a-SiO2 (4.1 OH/nm²), reaction [CH3O3S]* + HfCp(NMe2)3 → NMe2* + [CH3O3S]Hf(C5H5)(NMe2)2 (HfCp(NMe2)3 = (cyclopentadienyl)tris(dimethylamido)hafnium) at a full inhibitor layer of methanesulfonic acid (bound by MeSO3H + OH* → CH3SO3* + H2O; 3.4 per nm²), less one molecule per cell,, cell footprint 1.45 nm² by r2SCAN+rVV10 (remark: one patch of a glass that a learned potential made; the slab has a lower form) -> Bader atomic charge of the Si atom taking part in the reaction, at the transition state 3.25 e, Bader atomic charge of the O atom taking part in the reaction, at the transition state -1.44 e, Bader atomic charge of the Hf atom taking part in the reaction, at the transition state 2.42 e, Bader atomic charge of the N atom taking part in the reaction, at the transition state -1.46 e